formula & system & theory & remark & initial-state adsorption energy E_ads (negative values indicate binding) [eV] & ΔE from the separated reactants to the product [eV] \\
\hline
Ge(110) with one H on each top Ge atom & etch step (*Ge)(*GeH)GeBr2 + Br2(g) → (*GeH)GeBr3 + *GeBr (Br2 breaking the Ge-Ge back bond; once the site has reacted with 1 HBr), 1.36 nm² slab cell & RPBE//r2SCAN+rVV10 & not checked against measurements & 0.00 & -2.44 \\